Hg₃SiS₂F₆ in P3̄m1 / r2SCAN+rVV10 shifted to the HSE06 gap / n∞: 1.95 / ion-clamped dielectric constant: 3.82 / index of refraction at 589 nm: 2.01 / zero-frequency electronic birefringence Δn(0): 0.161 / optical birefringence at 589 nm: 0.179 / Abbe number Vd: 25
Ba₃Cr₂ZrO₉ in C2 / r2SCAN+U shifted to the HSE06 gap / n∞: 2.35 / ion-clamped dielectric constant: 5.52 / index of refraction at 589 nm: 2.59 / zero-frequency electronic birefringence Δn(0): 0.198 / optical birefringence at 589 nm: 0.448 / photon energy hν at the 1 per micron onset of direct absorption: 2.56 eV
AgB₂AsO₆ in C2/c / r2SCAN+rVV10 shifted to the HSE06 gap / n∞: 1.77 / ion-clamped dielectric constant: 3.14 / index of refraction at 589 nm: 1.80 / zero-frequency electronic birefringence Δn(0): 0.055 / optical birefringence at 589 nm: 0.059 / Abbe number Vd: 40
RaMnF₆ in R3̄m / r2SCAN+U shifted to the HSE06 gap / n∞: 1.63 / ion-clamped dielectric constant: 2.66 / index of refraction at 589 nm: 1.65 / zero-frequency electronic birefringence Δn(0): 0.022 / optical birefringence at 589 nm: 0.023 / Abbe number Vd: 44